DFT results

Crystal & Symmetry & Theory & Remark & Result \\
\hline
cubic Ta₃Al₂C(100)/tetragonal MgSb₂O₆(001) interface & - & r2SCAN+rVV10 & this method failed a lab check: work of separation & work of separation 4.51 J/m2 \\
Nb(110) on top of V₂C(111) & - & r2SCAN+rVV10 & - & work of separation 4.29 J/m2; work of adhesion (capped at twice the metal surface energy) 4.29 J/m2; angle of contact 43.2 degrees; interfacial separation 1.49 Å \\
orthorhombic Ru₅Si₃(110)/trigonal CaI₂(0001) interface & - & r2SCAN+rVV10 with HSE06 band edges & this method failed a lab check: a barrier's change between two metals on one substrate & Schottky barrier Φn 1.70 eV; Schottky barrier Φp 2.57 eV \\
WC-type ReC & - & r²SCAN & - & density ρ 16.49 g/cm3; E_coh 7.39 eV atom⁻¹; electronic density of states at the Fermi level N(EF) 0.362 per eV per atom \\
tetragonal Zr₅Te₄(110)/hexagonal AlN(101̄0) interface & - & r2SCAN+rVV10 & this method failed a lab check: work of separation & work of separation 1.01 J/m2 \\
cubic SnF₃(110) with a cubic PbF₂(110) overlayer, lattice match 2 & - & r2SCAN+rVV10 with HSE06 band edges & - & valence band offset of PbF₂ with respect to SnF₃ -0.745 eV; conduction band offset of PbF₂ with respect to SnF₃ 0.712 eV \\
orthorhombic YGe(001)/cubic K₂S(110) interface & - & r2SCAN+rVV10 & - & d_min (film–substrate) 2.73 Å; interfacial dipole 1.59 eV \\
Fm-3m Al(100) on F-43m BeTe(100), fit 2 & - & r2SCAN+rVV10 & this method failed a lab check: work of separation & work of separation 0.990 J/m2 \\
TiO₂(112) (I4₁/amd)/tetragonal HfO₂(100) interface & - & r2SCAN+rVV10 & - & work of separation 1.29 J/m2; d_min (film–substrate) 1.73 Å; interfacial dipole 0.939 eV \\
HfO₂ with a CaIr metal gate & - & r2SCAN with HSE06 band edges & a learned potential made the glass; doubtful & Schottky barrier Φp 4.51 eV \\
Ti₆Ge₂Si & P6̄2m, hexagonal & r²SCAN & - & magnetic moment per atom 0.0 μB per atom \\
Hf₂SiB & I4₁md, tetragonal & r²SCAN & - & ΔEf -0.8 eV atom⁻¹ \\
Ta6BeGe2 & P-62m & PBEsol & - & magnetic moment per atom 0.0 μB per atom \\
V(110) on top of Y₂SiO₅(001) & - & r2SCAN+rVV10 with HSE06 band edges & - & Schottky barrier Φn 2.13 eV \\
tetragonal TiSb₂(101)/tetragonal ScVO₄(101) interface & - & r2SCAN+rVV10 & - & d_min (film–substrate) 1.98 Å; interfacial dipole 0.622 eV \\
cubic ZnTe(110) with a rhombohedral Al₂O₃(0001) overlayer & - & r2SCAN+rVV10 with HSE06 band edges & - & valence band offset of Al₂O₃ with respect to ZnTe -3.17 eV; conduction band offset of Al₂O₃ with respect to ZnTe 2.99 eV \\
germanium in copper & - & r²SCAN & - & composition dependence of the stacking fault energy ∂γ_SFE/∂c -5.45 mJ/m² per at.%; γ_SFE (pure host metal) 51.1 mJ/m²; solute misfit volume 3.68 Å³ \\
cubic SrTiO₃(110)/rhombohedral KErS₂(101̄4) interface & - & r2SCAN+rVV10 & - & work of separation 0.821 J/m2; d_min (film–substrate) 2.18 Å; interfacial dipole -0.421 eV \\
Hf₃P(131) surface & Cmcm, orthorhombic & r²SCAN & - & E_surf 2.0 J/m2 \\
interface of In₀.₂₅Ga₀.₇₅As₀.₀₆₂₅Sb₀.₉₃₇₅ with Ga₀.₆₂₅In₀.₃₇₅Sb on a (001) GaSb substrate & - & HSE06+SOC & - & conduction band offset of Ga0.625In0.375Sb with respect to In0.25Ga0.75As0.0625Sb0.9375 0.0570 eV; valence band offset of In0.25Ga0.75As0.0625Sb0.9375 with respect to Ga0.625In0.375Sb -0.0734 eV; calculated energy gap of In₀.₂₅Ga₀.₇₅As₀.₀₆₂₅Sb₀.₉₃₇₅ 0.345 eV; calculated energy gap of Ga0.625In0.375Sb 0.329 eV \\
orthorhombic Na₂PtO₂(001) with a cubic Na₂O(110) overlayer & - & r2SCAN+rVV10 with HSE06 band edges & - & valence band offset of Na₂O with respect to Na₂PtO₂ -1.27 eV; conduction band offset of Na₂O with respect to Na₂PtO₂ -0.868 eV \\
tetragonal Sr₂TiO₄(001)/tetragonal SnO(001) interface & - & r2SCAN+rVV10 & - & work of separation 0.359 J/m2; d_min (film–substrate) 3.64 Å; interfacial dipole -0.206 eV \\
Fm-3m BaF2(111) on Pnnm RuSb2(010), fit 3 & - & r2SCAN+rVV10 & - & work of separation 0.216 J/m2; d_min (film–substrate) 2.16 Å; interfacial dipole -1.08 eV \\
ScHf₃N₄ & Pm3̄m, cubic & r²SCAN & - & compression modulus 268 GPa \\